Calculated properties

| crystal | space group | case | experiment | method | remark | formation enthalpy [eV/atom] |
|---|---|---|---|---|---|---|
| Ba₃ZnP₂O | P4/mmm, #123 | - | - | MACE-MPA-0 (machine-learned potential) | - | -1.3 |
| Ga2Al4PAs5 | P3m1 | - | - | PET-OMat-S (machine-learned potential) | - | -0.4 |
| LiAlS₂ | P3m1, #156 | - | - | WC | - | -1.1 |
| ZrNbCN | P4/mmm, #123 | P4/mmm atomic arrangement with 33% mixed pairs | - | PET-OMAD-S (machine-learned potential) | - | -1.2 |
| ScInN2 | P4/mmm | - | - | MS2 | doubtful: it includes the strain energy of another functional's geometry | -0.9 |
| HfSi₃CGe₃ | Pmm2, #25 | - | - | PW91 | doubtful: it includes the strain energy of another functional's geometry | 0.1 |
| Ho3Bi3V2O14 | R-3m | - | - | PBE+U | - | -2.5 |
| In3La | Pm-3m | - | formation enthalpy -209 kJ/mol (AuCu3 type, 298 K, calorimetry) | PET-OMAD-S (machine-learned potential) | - | -0.5 |
| Bi₂MnFeO₆ | R3, #146 | - | - | vdW-DF-cx | doubtful: it includes the strain energy of another functional's geometry | -1.5 |
| HgZnSe2 | P3m1 | - | - | PBE+D3(BJ) | - | -0.4 |
| Ta₃AlC₂ MAX phase | - | - | - | LAK | doubtful: it includes the strain energy of another functional's geometry | -0.6 |
| ZrSiN₂O | Cc, #9 | - | - | r²SCAN | - | -2.0 |